Computed values

amorphous In-Ga-Zn oxide (In:Ga:Zn = 4:1:1), In atom (bonded to 5 O; 3.59 Å from the defect) at an O vacancy (charge +2; the missing O was bonded to 3 In and 1 Ga; nearest metals Ga at 1.6 Å, In at 2.1 Å, In at 2.5 Å, In at 2.8 Å and In at 3.3 Å) / HSE06 on r²SCAN geometries (remark: such values missed their lab check, which had only other elements; a learned potential made the glass) / nuclear quadrupole interaction constant C_Q(¹¹⁵In) 217 MHz
amorphous SiO2 surface bearing 4.1 OH groups per nm², tricarbonyl(trimethylenemethane)ruthenium adsorbed on a full inhibitor layer of acetic acid (bound by AcOH + OH* → C2H3O2* + H2O; 3.4 per nm²), less one molecule per cell,, A = 1.45 nm², P = 10 Pa / transition-state theory on rev-vdW-DF2//r²SCAN+rVV10 (remark: not checked against measurements; one patch of a glass that a learned potential made; the slab has a lower form; with estimated vibrations) / log10 of the equilibrium fractional coverage by the intact molecule at 250 °C, ignoring reactions -9.4
4H-SiC (space group P63mc), interstitial O next to interstitial O, 4H polytype, charge -1, spin 1/2, about C1 symmetry, nucleus: Si with 4 C at 1.86 to 1.90 Å, 1.86 Å from the atom with the most spin / DD-PBE0 on HSE06 geometries (remark: this charge is never the stable one; the isotropic part lacks core polarization) / isotropic HFCC of ²⁹Si 12.8 MHz / ²⁹Si dipolar hyperfine coupling T (A∥ = a_iso + 2T) -1.98 MHz
reaction Ir(EtCp)(chd)* → Ir(chd)* + (EtCp)* on Ir(111) precovered with 1.2 (EtCp) per nm², 1.61 nm² cell, chd: 1,3-cyclohexadiene / optB88-vdW//rev-vdW-DF2 (remark: the same calculation in rev-vdW-DF2 missed its lab check on clean surfaces' barriers; DFT didn't follow the whole path; the saddle is mainly another motion than the bond's breaking) / reaction barrier measured from the adsorbed reactant 0.81 eV
gas-phase dissociative electron attachment e⁻ + SiH2(vinyl) → SiH(vinyl) + H⁻ / ωB97M-V//ωB97X-D3(BJ) (remark: not checked against measurements) / Eth (thermochemical, 0 K) 1.94 eV
an O vacancy with 2 N in place of 2 O beside it near the interface of amorphous Al2O3 on amorphous InGaZn4O7, 0.2 Å into the amorphous Al2O3 from interface 1 / r2SCAN (remark: one site in one model; one charge is only metastable; the glass itself may hold the carrier; includes a wider rearrangement of the stack; the same calculation in HSE06 missed its lab check) / (+4/+3) charge transition level above the VBM of amorphous InGaZn4O7 -0.07 eV
aqueous complexation reaction [TiF(H2O)5]³⁺ + F⁻ = [TiF2(H2O)4]²⁺ + H2O / r²SCAN-D4/SMD//B3LYP-D4 with 12 explicit outer waters (remark: the same calculation in ωB97M-V/SMD missed its lab check; the method's mean absolute error on like measurements is 1.9 log units) / log10 of the stability constant at 25 °C 10.0
amorphous phase of InGaZnO4 (270 K/ps quench), O atom (neighbours Ga at 1.93 Å (which has 4 O), Ga at 2.00 Å (6 O), In at 2.23 Å (5 O), In at 2.55 Å (5 O); 2.48 Å from the defect) at an O vacancy (charge 0; the missing O was bonded to 1 In, 1 Ga and 2 Zn; nearest metals Zn at 1.8 Å, Ga at 1.9 Å, In at 2.0 Å, Zn at 2.5 Å and Zn at 3.7 Å) / r2SCAN (remark: not checked against measurements; a learned potential made the glass; with the core hole its sign may differ) / O 1s XPS binding energy shift (initial-state approximation) referenced to the mean of all O sites in the defect-free film -0.05 eV / initial-state contribution to the O 1s binding energy shift, referenced to the same atom with no defect present 0.44 eV
gaseous HfCp, name: (cyclopentadienyl)hafnium / ωB97M-V without VV10//ωB97X-D3(BJ) (remark: not checked against measurements) / electronic contribution to the mean static polarizability 20.7 Å^3
TiCl4 on the hydrogen-terminated diamond (111) surface (one H per top-layer C atom), coverage 1.14 × 10¹⁴ cm⁻², molecular state / rev-vdW-DF2//r²SCAN+rVV10 (remark: not checked against measurements; the gap nearly closes, so it's sensitive to the cell and method) / ΔE_ads (negative means binding) -0.37 eV
adsorption system of RuO4 on hydroxylated ZrO2(-111) (monoclinic phase), 4.5 bridging OH nm^-2, coverage 0.75 × 10¹⁴ cm⁻², molecular state / HSE06-D3//r²SCAN+rVV10 (remark: not checked against measurements; a bond of the surface opens) / ΔE_ads (negative means binding) -1.30 eV
SiF3 adsorbed on W(110) / rev-vdW-DF2 / net atoms-in-molecules (AIM) charge of the adsorbate -0.57 e / ΔΦ (after minus before adsorption) at one adsorbate per 1.14 nm² 0.33 eV / highest harmonic vibrational frequency of the adsorbate 865 1/cm
fluorinated m-HfO2(-111) slab with 18.3 F atoms per nm² of surface, C atom (bonded to 3 H and C; one of 2 alike) of intact adsorbed acetylacetone (enol), coverage 0.76 × 10¹⁴ cm⁻² / HSE06 ΔSCF on r²SCAN+rVV10 geometries (remark: its lab check passed, but had no case like this; the surface is metastable, as it has a lower form; a bond of the surface opens) / binding energy Eb of the carbon 1s level with respect to the vacuum level of the surface without adsorbates (calibrated to one measured line) 292.43 eV
gaseous bis(1-dimethylamino-2-methyl-2-propoxo)germanium (Ge(dmamp)2), C atom (bonded to 3 H and C; the lower in binding energy of 2 such; one of 2 alike), isolated gas-phase molecule / r²SCAN on r²SCAN+rVV10 geometries / net Bader charge of the carbon atom in the ground state -0.05 e / q_Bader(C) with the core hole (hole charge included) -1.11 e / spread of the C 1s initial-state shifts across like atoms (highest minus lowest) 0.05 eV
diamond cubic Si, Ge_i center, total spin moment of 1 μB in the +1 charge state and 0 μB in the 0 charge state, with a metastable structure in the +1 charge state / DD-r²SCAN (remark: one charge is never the lowest (negative U)) / generalized coordinate change ΔQ, charge states +1/0 4.75 amu^½ Å / peak atomic displacement for the +1/0 charge-state pair 0.62 Å
clean Al(111) surface, N atom (in C2H6N; bonded to 2 C, and to Al of the surface) of the adsorbed product of the step Hf(NMe2)4 → Hf(NMe2)3* + NMe2*, coverage 0.91 × 10¹⁴ cm⁻² / PBEsol ΔSCF on r²SCAN+rVV10 geometries (remark: not checked against measurements; the product may have lower forms) / N 1s core-level shift relative to N bonded to 2 C and Hf in gas-phase Hf(NMe2)4 (adsorbate-free surface's work function added) -1.21 eV
gas-phase dissociative ionization e⁻ + [LiH]2 → LiH⁺ (as loosely held pieces) + LiH + 2 e⁻ / B2GP-PLYP-D3(BJ)//ωB97X-D3(BJ) (remark: not checked against measurements) / Eth (thermochemical, 0 K) 9.62 eV
AlN (space group P63mc), recoiling N atom, wurtzite structure, bonded to 4 Al, 192-atom cell at 0 K, kicked about 3° off [0001], 69° from pointing at a bonded neighbour, on a line that passes 0.2 Å from the Al atom 3.1 Å ahead, one trajectory after a recoil of 74 eV / r²SCAN molecular dynamics / recoil atom kinetic energy after 292.02 fs 0.09 eV / recoil atom kinetic energy after 438.84 fs 0.07 eV / recoil atom kinetic energy after 657.18 fs 0.11 eV
β-Ga2O3, (V_Ga + Si_Ga) complex, charge -1, spin 1/2, on the Ga site with 4 O at a mean 1.84 Å and the Ga site with 4 O at a mean 1.84 Å, about Cs symmetry, nucleus: Ga with 6 O at 1.91 to 2.05 Å, 2.05 Å from the atom with the most spin, mean of 2 alike / DD-PBE0 on HSE06 geometries (remark: this charge is never the stable one) / nuclear quadrupole coupling constant (NQCC) of gallium-69 11.2 MHz / ∫(ρ↑ − ρ↓) dV over the atom's Voronoi cell -0.005 electrons
BLuNi4 (space group #191) / r2SCAN (remark: not checked against measurements) / B p-orbital share of the PDOS at EF 10 %
V_N near the interfaces of Si3N4 on polar-terminated GaN, 5.3 Å into the amorphous Si3N4 from interface 2, the N face, (000-1), of GaN against Si3N4, total charge +2, reaction: H in the N vacancy → the vacancy + H on a nearby anion / r²SCAN + harmonic transition-state theory (remark: one path at one site in one model; a route with other bond changes is lower; only H's modes are counted; no tunnelling; not checked against measurements) / forward H/D kinetic isotope effect at 125 °C 1.7 / forward H/D kinetic isotope effect at 400 °C 1.5 / reverse H/D kinetic isotope effect at 125 °C 4.0 / reverse H/D kinetic isotope effect at 400 °C 2.4
atomic O adsorbed on Co/Si-terminated CoSi(100) / rev-vdW-DF2 / shortest O-Si distance (adsorbate O, surface Si) 1.75 Å / shortest O-Co distance (adsorbate O, surface Co) 1.97 Å
hydroxylated α-Al2O3(0001) surface with 15.3 bridging OH groups per nm², Al atom (in C3H9Al, which has no bond to the surface; bonded to 3 C) of the adsorbed product of the step O-SiMe3* + Al2Me6 → O-Al2Me5* + SiMe4 (earlier: SiMe3(NMe2) binds at O-H and loses NMe2 as HNMe2), coverage 0.73 × 10¹⁴ cm⁻² / PBEsol ΔSCF on r²SCAN+rVV10 geometries (remark: its lab check passed, but had no case like this; the product may have lower forms) / Al 2p3/2 chemical shift referenced to the substrate's own Al 2p3/2 line -0.11 eV
SiH4 adsorbed on GaAs(100)-(2×2), ending in As-S pairs, coverage 0.78 × 10¹⁴ cm⁻², molecular state / HSE06-D3//r²SCAN+rVV10 (remark: not checked against measurements) / ΔE_ads (negative means binding) -0.41 eV